First-principles data

monoclinic dilead molybdate (Pb2MoO5) [C2/m] / DFT-HSE06 / calculated smallest valence-to-conduction band separation at the same k-point: 3.99 eV
monoclinic Be2Si2AsP3 [C2] / DFT-HSE06 / calculated smallest valence-to-conduction band separation at the same k-point: 1.79 eV / calculated band gap with SOC: 1.63 eV